First-principles data

MoS2: monolayer MoS2 with 3 Mo removed, structure 05e8a1 by our DFT code (PBEsol) -> energy from the start -0.12 eV
hexagonal Tl₃OBr [P6₃/mmc] by r2SCAN+rVV10 -> volume 27 Å³ per atom
tetragonal ordered CdIn₀.₇₅Ga₁.₂₅S₄ [P4̄] by r2SCAN+rVV10 -> volume 24 Å³ per atom
PtSiS [P213] by r²SCAN -> bulk modulus 159 GPa
CsCoSn4 [I4/mcm] by GGA-PBE -> energy of formation -0.1 eV per atom
defect formed by inserting 2 O and 1 H into the 4H polytype of SiC (geometry 263493) by our DFT code (PBEsol) -> energy from the start -1.06 eV
L10 PdHg by r²SCAN -> density 14.57 g/cm³, energy above competing phases -32 meV/atom, cohesive energy 2.51 eV/atom, states at Fermi level 0.25 per eV per atom [experiment: density = 14.88 g/cm³ (potarite, measured on natural mineral)]
four-coordinate vacancy with one La neighbor in the polar phase of HfO₂ at a relative chemical potential Δμ(O) of −2.6 eV by VASP (HSE06 single points, Freysoldt) (remark: Fermi level 2 eV below the conduction edge) -> formation energy 3.52 eV
BaSc2Ga2 [I4/mmm] by GGA-PBE -> density 4.48 g/cm³, energy above competing phases 191 meV/atom, cohesive energy 3.38 eV/atom, states at Fermi level 1.38 per eV per atom
YGa2 [P6/mmm] by GGA-PBE -> density 5.99 g/cm³, cohesive energy 3.81 eV/atom, states at Fermi level 0.41 per eV per atom
B2 CoBe(210) surface by GGA-PBE -> work function 4.5 eV
orthorhombic AcPt [Cmcm] by GGA-PBE -> density 12.47 g/cm³, energy above competing phases -99 meV/atom, cohesive energy 5.74 eV/atom, states at Fermi level 0.62 per eV per atom
BaCa2Au3 [Cmcm] by GGA-PBE -> density 7.72 g/cm³, energy above competing phases 38 meV/atom, cohesive energy 3.23 eV/atom, states at Fermi level 0.47 per eV per atom
orthorhombic TlVO₂(TeO₃) [Pna2₁] by DD-r2SCANH with spin-orbit coupling -> excess of the least direct gap over the band gap by DD-r2SCANH 0.02 eV
orthorhombic Rb₂PdTe₂(010) surface [Immm] by r2SCAN+rVV10 -> surface energy 0.5 J/m²
KZrS2 [R-3m], (0001) surface by GGA-PBE -> surface energy 0.5 J/m²
rhombohedral GdSBr [R3̄m] by r2SCAN+rVV10 -> energy of formation -2.2 eV per atom
cubic double perovskite Ba₂MgWO₆ by r²SCAN -> net moment 0.0 μB per atom
rhombohedral LiPaO₃ [R3̄m] by r2SCAN+rVV10 -> energy of formation -3.4 eV per atom
tetragonal LiAlTiO₄ [P4₁22] by r2SCAN+rVV10 -> density 3.58 g/cm³, energy above competing phases 39 meV/atom, cohesive energy 6.24 eV/atom
hexagonal YPtSn [P6̄2m] by r²SCAN -> volume 22 Å³ per atom
hexagonal La₂SmAl₆ [P6/mmm] by r²SCAN -> volume 24 Å³ per atom
tetragonal CeFeCoGe₂ [I4̄m2] by r²SCAN -> calculated band gap 0.0 eV
CaRu6P4 [P-6m2] by r²SCAN -> calculated band gap 0.0 eV